Formula, Case, Theory, Remark, Result
reaction CH3C(N)NC(CH2)CH2O* + O* → CH3C(N)NC(CH2)CHO* + OH* on the Cu(111) surface, -, harmonic transition-state theory on optB88-vdW//rev-vdW-DF2, the same calculation in rev-vdW-DF2 missed its lab check on barriers, "common logarithm of the rate constant of the forward reaction in s⁻¹ per site, at 200 °C and unit coverages 2.3; common logarithm of the rate constant of the forward reaction in s⁻¹ per site, at 300 °C and unit coverages 4.2; common logarithm of the rate constant of the forward reaction in s⁻¹ per site, at 400 °C and unit coverages 5.5; log10 of the reverse rate coefficient in s⁻¹ per surface site at 300 °C, for unit coverages of the reacting species 2.5"
fluorinated (0001) surface of wurtzite ZnO (5.6 bridging fluorine atoms per nm²) after exchanging 3.7 oxygen atoms per nm² for 2 fluorine atoms apiece, 1.08 nm² cell, r2SCAN+rVV10, from a provisional projection; the polar slab has an unscreened field, "average ICOHP per intact back bond to F or O prior to modification, for surface Zn subsequently coordinated by 1 added F -1.98 eV; post-modification mean ICOHP of intact back-bonds to F and O at surface Zn sites with 1 added F -2.06 eV"